Compound & Symmetry & Functional & Remark & Highest phonon wavenumber at q = 0 (without LO–TO splitting) [cm⁻¹] \\
\hline
Ru$_{8}$Si & I4/mmm, No. 139 & PBEsol & without LO-TO splitting & 269 \\
Nb$_{2}$ZnAl$_{3}$ & R-3m, No. 166 & PBEsol & without LO-TO splitting & 534 \\
AuNiIn$_{2}$ & P3m1, No. 156 & PET-OMat-S (machine-learned potential) & without LO-TO splitting & 209 \\
Y5Ti3Sb8 & R-3m & MACE-MPA-0 (machine-learned potential) & without LO-TO splitting & 202 \\
FeTeSe & P2/m, No. 10 & PET-OMat-S (machine-learned potential) & without LO-TO splitting & 288 \\
PuNi$_{3}$ & Pm-3m, No. 221 & r2SCAN & doubtful; without LO-TO splitting & 200 \\
LiNbRhTl & F-43m, No. 216 & MACE-MPA-0 (machine-learned potential) & without LO-TO splitting & 389 \\
HgTaNi2 & P4/mmm & HSE06 & without LO-TO splitting & 230 \\
ScCuPb & P6$_{3}$mc, No. 186 & PET-OMat-S (machine-learned potential) & without LO-TO splitting & 225 \\
Ge$_{4}$SPoTe$_{2}$ & Fmm2, No. 42 & PET-MAD-S 1.6 (machine-learned potential) & without LO-TO splitting & 253 \\
Ba6InBiSb & P-6 & SevenNet-0 (machine-learned potential) & without LO-TO splitting & 78 \\
CdScPdNi & F-43m, No. 216 & PBEsol & without LO-TO splitting & 220 \\